Calculated properties

| Compound | Symmetry | Case | Theory | Remark | Binding energy of interstitial B to the vacancy (positive if they attract, without zero-point energy) [eV] | Binding energy of interstitial B to the vacancy (positive if they attract, with zero-point energy from r2SCAN) [eV] |
|---|---|---|---|---|---|---|
| TiAl3 | I4/mmm, no. 139 | boron trapped by the titanium vacancy, B next to 5 Al and 3 Ti, host Al displaced off the lattice sites | PBEsol on rescaled r²SCAN geometries | not checked against measurements; a site further from the vacancy may bind it more | 0.22 | 0.28 |